DFT results

| Crystal | Symmetry | Theory | Result |
|---|---|---|---|
| TaNb2W3 | P4/mmm | r2SCAN meta-GGA | N(EF) including spin-orbit coupling 0.67 per eV per atom; cohesive energy including spin-orbit coupling 7.22 eV atom⁻¹ |
| Fr2CrI6 | Fm-3m | r²SCAN+U+rVV10 | N(EF) including spin-orbit coupling 0.90 per eV per atom |